With PBE, we obtain for TiY2Ge2 in P4/mbm a net magnetic moment μ of 0.34 μB per atom.